Calculated properties

PdSi (palladium monosilicide) (space group No. 62), MnP-type, b < a < c, (101)[010] shear, all other stress components relaxed
functional: r2SCAN meta-GGA
bond length d of the most stretched Si–Si pair at a shear strain of 0%: 2.762 Å
bond length d of the most stretched Si–Si pair at a shear strain of 1.4%: 2.788 Å
bond length d of the most stretched Si–Si pair at a shear strain of 3.5%: 2.829 Å
bond length d of the most stretched Si–Si pair at a shear strain of 7%: 2.900 Å
bond length d of the most stretched Si–Si pair at a shear strain of 10.5%: 2.970 Å
bond length d of the most stretched Si–Si pair at a shear strain of 12.2%: 2.990 Å